DFT results

Crystal	System	Theory	Remark	Bond length Cl-Ge [Å]	Bond length Cl-Ti (to the surface) [Å]	Height above the adsorbate-free surface's top heavy atom [Å]
bare TiN(100)	Cl atom (bonded to Ge, and to Ti of the surface; one of 4 alike) of intact adsorbed GeCl4, coverage 0.86 per nm²	r2SCAN+rVV10	partly dissociated, with a bond stretched by over 18%	2.50	2.50	2.5